Simulation summary

1. Sn1 Ta3 [Pm3̄n, #223], Zn-on-Ta substitution (Zn_Ta), 1 out of 24: GGA-PBEsol substitution energy E_sub 0.56 eV
2. Al3 Ir1 Pt2 [Fmmm, #69], Zn-on-Al substitution (Zn_Al) (next to 4 Al, 2 Ir and 6 Pt), 1 out of 12: r²SCAN substitution energy E_sub 0.75 eV
3. Ba2CdPoO6 [Fm-3m], As substituting for Po, 1 in 4: HSE (remark: doubtful: it includes the strain energy of another functional's geometry) substitution energy E_sub -0.35 eV
4. Sb1 Te1 [P3̄m1, #164], Fe-on-Sb substitution (Fe_Sb) (site 2 of 3), 1 out of 24: HSE (remark: doubtful: it includes the strain energy of another functional's geometry) substitution energy E_sub -0.41 eV
5. ZrSi₂ (zirconium disilicide) [C2/c, #15], Co-on-Si substitution (Co_Si) (next to 2 Si and 6 Zr), 1 out of 20: GGA-PBEsol substitution energy E_sub 1.17 eV
6. perovskite potassium tantalate, S-on-O substitution (S_O), 1 out of 24: r²SCAN substitution energy E_sub 4.66 eV
7. WC-type ruthenium monoboride, Li-on-Ru substitution (Li_Ru), 1 out of 18: SG4 (remark: doubtful: it includes the strain energy of another functional's geometry) substitution energy E_sub 2.51 eV
8. 3R β-CuCNS [R3m], Te substituting for N, 1 in 13: DFT-LDA (remark: doubtful: it includes the strain energy of another functional's geometry) substitution energy E_sub 4.38 eV